Computed values

PBEsol predicts that Au₄Pd₆YCa [Immm, No. 71] (remark: doubtful: the cell and its end members may not have kept one structure) has an energy of mixing from CaPd3Au2 and YPd3Au2 in the P6/mmm structure of -2.364 meV/atom.